DFT results

BaLaO (P4/nmm) | PBEsol | lattice constant a 4.189 Å | lattice constant c 12.51 Å
wurtz-stannite Ag₂CdGeS₄, bismuth substitutional on cadmium (BiCd), site fraction 1/4 | PET-OMat-S (machine-learned potential) | substitution energy 1.40 eV
Y2RuNi3Ga4 (P-4m2) | HSE06 | density of states within about 0.4 eV of the Fermi level 0.406 states/eV per atom
L12 TiAl₃ (Pm-3m), (111) face, 9.1 Å thick film | BLYP | calculated band gap 0.00 eV [experiment: bulk TiAl3 (phase not stated): band gap 0 eV (metallic, no gap)]